Simulation summary

Ti5Fe4Ru in P4/m | DFT (r2SCAN) | B0: 210 GPa
Ba3V2O7 in No. 139 | DFT (r2SCAN) | D_calc: 6.29 g cm⁻³ | formation energy with respect to competing phases: 56 meV/atom | atomization energy per atom: 5.90 eV atom⁻¹ | N(EF): 0.23 per eV per atom
Ti3OsIr in No. 99 | DFT (PBEsol) | B0: 220 GPa
CoBO3 in No. 167 | DFT (r2SCAN) | heat of formation: -1.89 eV atom⁻¹